DFT results

DD-PBE0 on HSE06 geometries run on θ-aluminium oxide (space group C2/m, no. 12), nearest-neighbor Va_Al–Hᵢ pair, charge 0, spin 1, on the Al site with 4 O at a mean 1.77 Å, about C1 symmetry, nucleus: O with 4 Al at 1.80 to 2.03 Å, 2.64 Å from the atom with the most spin finished: isotropic ¹⁷O hyperfine coupling a = -3.62 MHz, axial ¹⁷O hyperfine coupling b (A∥ = a + 2b) = -2.51 MHz, quadrupole coupling eQVzz/h of ¹⁷O = -0.99 MHz, net spin on the atom (in its Voronoi cell) = 0.025 electrons
DD-PBE0 on HSE06 geometries run on HfZrO₄ (hafnium zirconate) (space group Pc, no. 7), nearest-neighbor Al_Hf–Al_Hf pair, polar orthorhombic phase, Hf and Zr in alternate (001) planes, charge -1, spin 1/2, about C1 symmetry, nucleus: O with 1 Al at 1.86 Å and 1 Zr at 2.22 Å, with the most spin (remark: this charge is never the stable one) finished: isotropic ¹⁷O hyperfine coupling a = -42.9 MHz, axial ¹⁷O hyperfine coupling b (A∥ = a + 2b) = -111 MHz, quadrupole coupling eQVzz/h of ¹⁷O = -11.7 MHz, net spin on the atom (in its Voronoi cell) = 0.712 electrons
hybrid DFT (HSE06) run on monoclinic HfO2 (space group P21/c), Si on Hf's site next to W on Hf's site, charge -1, spin 1/2, about C1 symmetry, nucleus: O with 1 Si at 1.68 Å and 2 Hf at 2.10 to 2.18 Å, 3.75 Å from the atom with the most spin (remark: may be spin-contaminated) finished: isotropic ¹⁷O hyperfine coupling a = 45.3 MHz, axial ¹⁷O hyperfine coupling b (A∥ = a + 2b) = 8.92 MHz, quadrupole coupling eQVzz/h of ¹⁷O = -2.96 MHz, field-gradient asymmetry η = 0.59, net spin on the atom (in its Voronoi cell) = -0.050 electrons, net s spin on the atom (in its PAW sphere) = -0.005 electrons
PBEsol on HSE06 geometries run on monoclinic ZrO2 (space group P21/c), Te on O's site, charge +1, spin 1/2, on the O site with 3 Zr at a mean 2.09 Å, about C1 symmetry, nucleus: O with 3 Zr at 2.05 to 2.31 Å, 2.64 Å from the atom with the most spin (remark: this charge is never the stable one) finished: isotropic ¹⁷O hyperfine coupling a = -14.5 MHz, axial ¹⁷O hyperfine coupling b (A∥ = a + 2b) = -14.6 MHz, quadrupole coupling eQVzz/h of ¹⁷O = -0.48 MHz, net spin on the atom (in its Voronoi cell) = 0.099 electrons
DD-PBE0 on HSE06 geometries run on MgO (magnesium monoxide), nearest-neighbor B_Mg–N_O pair, charge +1, spin 1/2, about Cs symmetry, nucleus: O with 5 Mg at 1.99 to 2.06 Å, 2.9 Å from the atom with the most spin, mean of 2 alike (remark: this charge is never the stable one) finished: isotropic ¹⁷O hyperfine coupling a = -2.66 MHz, axial ¹⁷O hyperfine coupling b (A∥ = a + 2b) = -2.93 MHz, quadrupole coupling eQVzz/h of ¹⁷O = 1.08 MHz, net spin on the atom (in its Voronoi cell) = 0.014 electrons
r2SCAN on HSE06 geometries run on cubic Y2O3 (space group Ia-3), Zn on Y's site, charge 0, spin 1/2, on the Y site with 6 O at a mean 2.28 Å, about C1 symmetry, nucleus: O with 4 Y at 2.26 to 2.37 Å, 2.79 Å from the atom with the most spin (remark: a lower, rearranged state exists; in a test radical the isotropic part was over 25% off the all-electron value) finished: isotropic ¹⁷O hyperfine coupling a = -18.1 MHz, axial ¹⁷O hyperfine coupling b (A∥ = a + 2b) = -16.0 MHz
PBEsol on HSE06 geometries run on α-quartz SiO2 (space group P3221), C on Si's site next to interstitial K, charge 0, spin 1/2, about C1 symmetry, nucleus: O with 1 C at 1.31 Å and 1 Si at 1.62 Å, 1.31 Å from the atom with the most spin finished: isotropic ¹⁷O hyperfine coupling a = -72.7 MHz, axial ¹⁷O hyperfine coupling b (A∥ = a + 2b) = -15.7 MHz, quadrupole coupling eQVzz/h of ¹⁷O = -9.47 MHz, net spin on the atom (in its Voronoi cell) = 0.099 electrons
DD-PBE0 on HSE06 geometries run on hafnon (hafnium(IV) silicate), nearest-neighbor N_O–Ti_Hf pair, charge 0, spin 1/2, about Cs symmetry, nucleus: O with 1 Si at 1.63 Å and 2 Hf at 2.11 to 2.28 Å, 2.86 Å from the atom with the most spin, mean of 2 alike finished: isotropic ¹⁷O hyperfine coupling a = -6.27 MHz, axial ¹⁷O hyperfine coupling b (A∥ = a + 2b) = -3.09 MHz, net spin on the atom (in its Voronoi cell) = 0.017 electrons